Simulation summary

transition-state theory on HSE06-D3(BJ)//r2SCAN+rVV10 predicts that the reaction [C2H6N]* + MoO2Cl2 → Cl* + [C2H6N]MoO2Cl at a full inhibitor layer of (dimethylamino)trimethylsilane (bound by SiMe3(NMe2) → SiC3H9* + C2H6N*; 0.8 per nm²) on bare amorphous HfO2 (1.19 nm² cell, gas at 10 Pa) (remark: not checked against measurements; from a constrained structure, not a true saddle; in the adsorbed product the ligand only bridges to the surface; one patch of a glass that a learned potential made; with estimated vibrations) has a log10 of the net rate per site in s⁻¹, ignoring competing reactions (250 °C) of 0.1, a log10 of the net rate per site in s⁻¹, ignoring competing reactions (400 °C) of 2.3 and a log10 of the net rate per site in s⁻¹, ignoring competing reactions (550 °C) of 2.0.

transition-state theory on optB88-vdW//r2SCAN+rVV10 gives the reaction Hf(NEtMe)4 → Hf(NEtMe)3* + NEtMe* (Hf(NEtMe)4 = tetrakis(ethylmethylamido)hafnium) at a full inhibitor layer of 3-hexyne (bound by hexyne → C6H9* + ½ H2; 3.2 per nm²), less one molecule per cell, on clean Ru(0001) (1.57 nm² cell, gas at 10 Pa) (remark: not checked against measurements; a structure isn't fully relaxed; from a constrained structure, not a true saddle; the final products' energy is unknown; with estimated vibrations) a log10 of the net rate per site in s⁻¹, ignoring competing reactions (150 °C) of -25.7, a log10 of the net rate per site in s⁻¹, ignoring competing reactions (250 °C) of -22.1 and a log10 of the net rate per site in s⁻¹, ignoring competing reactions (350 °C) of -19.6.

transition-state theory on r2SCAN+rVV10 gives the reaction HfCl4 → HfCl3* + Cl* (opening one of the surface's Si-O bonds) on α-cristobalite SiO2(101) with 4.9 Si-H per nm² (1.63 nm² cell, gas at 10 Pa) (remark: this method missed its lab check on sticking probabilities; the product can fall back, so it assumes a further step that takes 1 s; with estimated vibrations) a log10 of the net rate per site in s⁻¹, ignoring competing reactions (150 °C) of -22.0, a log10 of the net rate per site in s⁻¹, ignoring competing reactions (250 °C) of -20.4, a log10 of the net rate per site in s⁻¹, ignoring competing reactions (350 °C) of -19.3 and a log10 of the net rate per site in s⁻¹, ignoring competing reactions (450 °C) of -18.5.

transition-state theory on optB88-vdW//r2SCAN+rVV10 gives the reaction [C5H7O2]* + MoCl5 → Cl* + [C5H7O2]MoCl4 at a full inhibitor layer of acetylacetone (enol) (bound by Hacac + NH2* → C5H7O2* + NH3; 3.4 per nm²), less one molecule per cell, on non-crystalline Si₃N₄ with 4.3 surface NH₂ and 4.3 surface NH per square nanometer (1.16 nm² cell, gas at 10 Pa) (remark: not checked against measurements; its edge-sharing tetrahedra may be unusually reactive; one patch of a glass that a learned potential made; the slab has a lower form; with estimated vibrations) a log10 of the net rate per site in s⁻¹, ignoring competing reactions (250 °C) of -18.0, a log10 of the net rate per site in s⁻¹, ignoring competing reactions (400 °C) of -14.2 and a log10 of the net rate per site in s⁻¹, ignoring competing reactions (550 °C) of -12.0.

transition-state theory on ωB97M-V//r2SCAN+rVV10 predicts that the reaction O-H* + Si2H6 → O-SiH2(SiH3)* + H2 on amorphous Al2O3 with 7.2 OH per nm² (1.11 nm² cell, gas at 10 Pa) (remark: r2SCAN+rVV10 missed its lab check on sticking probabilities; includes a surface proton's move; one patch of a glass that a learned potential made; the slab has a lower form; with estimated vibrations) has a log10 of the net rate per site in s⁻¹, ignoring competing reactions (150 °C) of -6.9, a log10 of the net rate per site in s⁻¹, ignoring competing reactions (250 °C) of -5.7, a log10 of the net rate per site in s⁻¹, ignoring competing reactions (350 °C) of -4.9 and a log10 of the net rate per site in s⁻¹, ignoring competing reactions (450 °C) of -4.3.

transition-state theory on optB88-vdW//r2SCAN+rVV10 gives the reaction [C4H9O3P]H* + RuCp2 → [C4H9O3P]Ru(C5H5)* + CpH (RuCp2 = bis(cyclopentadienyl)ruthenium) at a full inhibitor layer of butylphosphonic acid (bound by BuPO3H2 → PC4H10O3* + ½ H2; 5.4 per nm²), less one molecule per cell, on clean Cu(111) (1.48 nm² cell, gas at 10 Pa) (remark: not checked against measurements; a higher saddle may lie on the way; from a constrained structure, not a true saddle; the product can fall back, so it assumes a further step that takes 1 s; the reference layer relaxed to a lower form; with estimated vibrations) a log10 of the net rate per site in s⁻¹, ignoring competing reactions (150 °C) of -32.8, a log10 of the net rate per site in s⁻¹, ignoring competing reactions (250 °C) of -27.1 and a log10 of the net rate per site in s⁻¹, ignoring competing reactions (350 °C) of -22.2.

transition-state theory on optB88-vdW//r2SCAN+rVV10 predicts that the reaction SiMe3(NMe2) → C5H14NSi* + H* (by C-H scission, on the surface's metal atoms; SiMe3(NMe2) = (dimethylamino)trimethylsilane) on bare (100) face of TiN (1.16 nm² cell, gas at 10 Pa) (remark: r2SCAN+rVV10 missed its lab check on sticking probabilities; assumes that the H is carried off) has a log10 of the net rate per site in s⁻¹, ignoring competing reactions (150 °C) of -6.9, a log10 of the net rate per site in s⁻¹, ignoring competing reactions (250 °C) of -6.1, a log10 of the net rate per site in s⁻¹, ignoring competing reactions (350 °C) of -5.6 and a log10 of the net rate per site in s⁻¹, ignoring competing reactions (450 °C) of -5.2.

transition-state theory on r2SCAN+rVV10 predicts that the reaction [C6H13S]* + HfCp(NMe2)3 → NMe2* + [C6H13S]Hf(C5H5)(NMe2)2 (HfCp(NMe2)3 = (cyclopentadienyl)tris(dimethylamido)hafnium) at a full inhibitor layer of hexanethiol (bound by HexSH → C6H13S* + ½ H2; 6.1 per nm²) on clean W(110) (1.48 nm² cell, gas at 10 Pa) (remark: not checked against measurements; from a constrained structure, not a true saddle; the final products' energy is unknown; with estimated vibrations) has a log10 of the net rate per site in s⁻¹, ignoring competing reactions (150 °C) of -168.1, a log10 of the net rate per site in s⁻¹, ignoring competing reactions (250 °C) of -137.4 and a log10 of the net rate per site in s⁻¹, ignoring competing reactions (350 °C) of -116.4.

transition-state theory on rev-vdW-DF2//r2SCAN+rVV10 predicts that the reaction MoOCl4 → MoCl4* + O* on clean Mo(110) (1.12 nm² cell, gas at 10 Pa) (remark: this method missed its lab check on sticking probabilities; a higher saddle may lie on the way; a lower, reacted state exists; a structure isn't fully relaxed; an unconfirmed saddle; with estimated vibrations) has a log10 of the net rate per site in s⁻¹, ignoring competing reactions (150 °C) of 4.2, a log10 of the net rate per site in s⁻¹, ignoring competing reactions (250 °C) of 4.2, a log10 of the net rate per site in s⁻¹, ignoring competing reactions (350 °C) of 4.1 and a log10 of the net rate per site in s⁻¹, ignoring competing reactions (450 °C) of 4.1.